First-principles data

CSi$_{7}$ (space group Pmm2)
functional: r2SCAN
mean atomic volume: 17 Å³/atom

HfSi2C3 (space group Pmm2)
functional: MS-B86bl
mean atomic volume: 12 Å³/atom

Mg3Y (space group Pm-3m)
functional: PBEsol
electronic density of states near the Fermi level (within about 0.2 eV): 0.902 states/eV per atom
mean Fermi speed: 4.464 10⁵ m/s

Ti$_{4}$Pd (space group I4/mmm)
functional: PBEsol
electronic density of states near the Fermi level (within about 0.2 eV): 1.363 states/eV per atom
direction-averaged Drude plasma frequency: 4.315 eV
Drude ħω_p (ab-plane component): 4.788 eV
bare c-axis plasma frequency ω$_{p}$,c: 3.163 eV
⟨ρλ⟩ (orientational average): 7.823 10⁻¹⁶ Ω m²
ρλ perpendicular to the c-axis: 6.405 10⁻¹⁶ Ω m²

ScSbSe3 (space group P21/m), -2% uniaxial strain along [100]
functional: PET-OMAD-S+D3(BJ) (machine-learned potential)
strain energy per atom: 1.226 meV atom⁻¹
uniaxial stress σ (positive in tension): -0.940 GPa

KNaHgTe$_{2}$ (space group I$\bar{4}$m2)
functional: vdW-DF3-opt1
K$_{0}$: 21 GPa

La$_{2}$Al$_{2}$S (space group C2/m)
functional: r2SCAN
unit-cell parameter a: 7.532 angstrom
unit-cell parameter b: 4.354 angstrom
lattice constant c: 8.254 angstrom
D$_{calc}$: 4.686 g/cc
average nearest-neighbour interatomic distance: 2.820 angstrom
average distance from S to its 6 nearest neighbors: 3.016 angstrom

CrSnO$_{2}$ (space group P6$_{3}$/mmc), +1.5% biaxial strain in (11$\bar{2}$0), no Poisson relaxation
functional: PET-OMat-S (machine-learned potential)
remark: without LO-TO splitting
highest optical phonon frequency at Γ: 541 cm-1

LaLuY$_{2}$O$_{6}$ (space group Pm), -1% strain applied along the [100] axis
functional: HSE06
calculated energy gap: 5.4 eV

Nb$_{2}$Ti$_{2}$GeSi (space group P4mm)
functional: r2SCAN
calculated energy gap: 0.0 eV

CdGaAlSe$_{3}$Te (space group P1), in the unit cell of CdInAlSe$_{3}$Te
functional: PBEsol
lowest ω$_{opt}$(Γ) (< 0 if imaginary): 56.83 cm-1
direction-averaged optical dielectric constant: 7.527
isotropically averaged refractive index n(λ → ∞): 2.744

monoclinic Zn4SSeTe2 (space group #8), +1.5% uniaxial strain parallel to [010]
functional: HSE06
unit-cell parameter a: 13.73 angstrom
unit-cell parameter b: 4.207 angstrom
lattice constant c: 7.141 angstrom
D$_{calc}$: 5.141 g/cc
average nearest-neighbour interatomic distance: 2.463 angstrom
shortest Te–neighbor distance in the first coordination shell: 2.593 angstrom